HfFe4Cu [F-43m]; r2SCAN; magnetization M 1.5 μB per atom
Mn3Sn [Fm-3m], -1.5% uniaxial strain along [001]; rVV10 (remark: not the ground state; doubtful); magnetization M 0.3 μB per atom
ordered MoIn0.5Ga0.5O4 [Imm2], at a pressure of 2.5 GPa; HSE06; magnetization M 0.2 μB per atom
Ca1 Fe1 O1 Te1 [P21/m], -1% (001) biaxial strain; PBEsol; magnetization M 0.0 μB per atom